Simulation summary

HLE16 gives Sc3NO3 (010) [P21/m, monoclinic] (6.3 Å film) a CBM depth below vacuum of 3.4 eV. HISS gives a film with its surfaces parallel to the (001) planes of Li-Cu-Sn compound Li2CuSn2 (about 10 Å thick, with Ag for the outermost Li) an electron work function of 4.6 eV. MACE-MPA-0 (machine-learned potential) predicts that the neutral point defect K_i in potassium barium tantalum oxide KBaTa2O6 [Fm-3m, cubic] (30-atom cell, from the pure elements) has a ΔEf of 6.1 eV. DFT-HSE06 gives B8P2As2Bi3Sb [Pm, monoclinic] an alloy formation enthalpy from the R3m parent compounds B4PAsSb2 and B4PAsBi2 of 1.355 meV/atom. DFT-PBEsol predicts that a neutral Zr-on-Ti antisite (site 1 of 2) in Ti4Zr2C5 [R-3m] (33-atom cell, from the pure elements) has a ΔEf of 0.4 eV. HSEsol predicts that a (110) slab of sodium calcium cobalt hydride NaCaCoH6 [F-43m, cubic] (7.3 Å film) has an ionization potential of 6.4 eV. DFT-HSE06 predicts that BaSr2Sc2O6 [I4/mmm] has a unit-cell edge length a of 4.092 angstrom, a length of lattice vector c of 20.66 angstrom, a volumetric mass density of 4.787 g/cm^3, a mean distance to the closest neighbouring atom of 2.145 angstrom and a closest atom–atom distance of 1.929 angstrom. DFT-HSE06 predicts that the neutral point defect Va_O in aluminate sodalite Cd4Al6O12S (46-atom cell) has a calculated width of the largest electronic gap close to EF of 3.124 eV and a calculated gap between the highest occupied and lowest unoccupied levels of 3.124 eV. DFT-PBEsol gives the point defect Ag_Au in Mn-Pd-Au compound MnPd9Au2 [P4/mmm, tetragonal] (1 in 4) a mean density of states in a window of roughly ±0.4 eV centred on EF of 1.075 states/eV per atom, a spin polarisation near the Fermi level of 5.34 % and a largest on-site spin moment of 3.919 μB. DFT-r2SCAN gives the point defect Sc_Ta (site 3 of 3) in Ta-Ru compound Ta5Ru3 [P4/mmm, tetragonal] (1 in 20) a substitutional energy of -0.8 eV. DFT-r2SCAN predicts that Co2PtNi6 [C2/m] has a mean density of states in a window of roughly ±0.4 eV centred on EF of 1.025 states/eV per atom, a spin polarisation near the Fermi level of -73.05 % and a largest on-site spin moment of 1.940 μB. DFT (LDA) gives the neutral point defect P_Hg in mercury phosphide HgP2 [P-3m1, trigonal] (27-atom cell) a mean density of states in a window of roughly ±0.4 eV centred on EF of 0.172 states/eV per atom. SG4 gives the point defect Sr_Ba (site 2 of 3) in barium lanthanum sulfide Ba5La3S8 [R-3m, rhombohedral] (1 in 10) a mean density of states in a window of roughly ±0.4 eV centred on EF of 0.349 states/eV per atom. DFT-PBEsol gives a (100) slab of magnesium cadmium mercury sulfide MgCd2Hg2S5 [Imm2, orthorhombic] (4.1 Å film) a CBM depth below vacuum of 4.2 eV. rVV10 predicts that an atomically thin sheet of AuF2 (gold difluoride) [Cmce, orthorhombic] (4 layers) has an electron work function of 6.6 eV. mBEEF predicts that a (001) slab of uranium rhodium carbide U2RhC2 [I4/mmm, tetragonal] (6.2 Å film) has a mean density of states in a window of roughly ±0.2 eV centred on EF of 1.672 states/eV per atom, a spin polarisation near the Fermi level of 84.60 % and a largest on-site spin moment of 1.588 μB. DFT-HSE06 gives the La-Rh-Co-Ga compound LaRh2CoGa4 [R-3m, rhombohedral] (remark: doubtful: it includes the strain energy of another functional's geometry) a ΔHf of -0.7 eV per atom. SOGGA predicts that the Fe-Pt-Pd-Ni compound Fe5Pt2PdNi2 [P4mm, tetragonal] has a ΔHf of -0.1 eV per atom. r2SCAN+SOC predicts that the point defect Si_Ga (8-fold site) in Mg-Ni-Ga compound MgNi4Ga3 [R-3m, rhombohedral] (1 in 12) (remark: doubtful: it includes the strain energy of another functional's geometry) has a substitutional energy of -0.2 eV. r2SCAN+D3(BJ) gives the neutral point defect Cd_i in CdHg2S2Se [C2, monoclinic] (24-atom cell, from the pure elements) a ΔEf of 1.2 eV. DFT-HSE06 gives a (101) slab of Zr-Ru-Fe compound Zr5RuFe4 [P4/mmm, tetragonal] (12.4 Å film) a mean density of states in a window of roughly ±0.2 eV centred on EF of 0.467 states/eV per atom, a spin polarisation near the Fermi level of 5.66 % and a largest on-site spin moment of 3.187 μB. DFT-r2SCAN predicts that the neutral point defect Va_Ti in Ti-V-Co compound TiV2Co9 [P4/mmm, tetragonal] (48-atom cell) (remark: doubtful) has a mean density of states in a window of roughly ±0.4 eV centred on EF of 0.731 states/eV per atom, a spin polarisation near the Fermi level of -86.10 %, a total magnetization of the cell of 29.5 μB and a largest on-site spin moment of 1.508 μB. PBEsol+D3(BJ) gives Ga5P2As2Sb (100) [C2, monoclinic] (13.4 Å film) an ionization potential of 4.7 eV. DFT-PBEsol predicts that the neutral point defect Mg_Ge (4-fold site) in strontium magnesium indium germanide Sr2Mg4InGe3 [P-4m2, tetragonal] (30-atom cell, from the pure elements) has a ΔEf of 0.6 eV. DFT-PBEsol predicts that the Ru-Ni-Pt compound RuNi3Pt2 [Amm2, orthorhombic] has a mean atomic volume of 13 Å3/atom. DFT-r2SCAN predicts that the (010) surface of Ca3Zn4 [Immm] (6.6 Å film) has a surface energy of 0.9 J/m2. DFT-r2SCAN gives the Nb-W-Mo compound Nb2W6Mo3 [C2/m, monoclinic] a unit-cell edge length a of 28.72 angstrom, a unit cell dimension b of 4.489 angstrom, a length of lattice vector c of 2.762 angstrom, a volumetric mass density of 14.73 g/cm^3, a mean distance to the closest neighbouring atom of 2.735 angstrom and a lattice parameter β (conventional cell) of 93.77 degrees. MACE-MPA-0 (machine-learned potential) predicts that the point defect Cu_Ni in niobium nickel silicide NbNi2Si2 [I4/mmm, tetragonal] (1 in 10) has a substitutional energy of 0.9 eV. DFT-r2SCAN predicts that the Mg-Sn compound MgSn2 [C2/m, monoclinic] has a mean density of states in a window of roughly ±0.2 eV centred on EF of 0.408 states/eV per atom. DFT-HSE06 predicts that an atomically thin sheet of CoTe (cobalt(II) telluride) [P4/nmm, tetragonal] (4 layers) has a mean density of states in a window of roughly ±0.2 eV centred on EF of 0.704 states/eV per atom. DFT-PBEsol predicts that BaCaSrFeO6 [I-4] (remark: doubtful) has a mean density of states in a window of roughly ±0.4 eV centred on EF of 0.530 states/eV per atom and a spin polarisation near the Fermi level of -43.26 %. DFT-r2SCAN gives the magnesium aluminum tin arsenide MgAl2SnAs4 [I-42m, tetragonal] a bulk modulus B0 of 65 GPa.